Formula & Space group & Method & Remark & Average v$_F$ [10⁵ m/s] \\
\hline
Al$_2$CuSn & P4mm & DFT-r2SCAN & doubtful & 9.612 \\